formula & space group & case & theory & remark & result \\
\hline
BaSrCl₄ (barium strontium chloride) & P4/mmm & (101) slab, 8.2 Å thick & r2SCAN meta-GGA & doubtful: it includes the strain energy of another functional's geometry & surface energy 0.2 J/m² \\
In₄AlGa₃P₆As₂ & Pm & - & GGA-PBE & - & energy of mixing from In2Ga2P3As and In2Al2P3As in the R3m structure 0.808 meV/atom \\
cubic STO & Pm3̄m & nitrogen incorporated on the oxygen sublattice, substituted fraction x = 1/24 & r2SCAN+D3(BJ)-ATM & - & net spin moment of the cell 1 μB; largest spin moment on one atom 0.545 μB \\
SrMgHf₂O₆ (strontium magnesium hafnium oxide) & I4̄2m & - & SevenNet-0 (machine-learned potential) & - & volume 13 Å³ per atom \\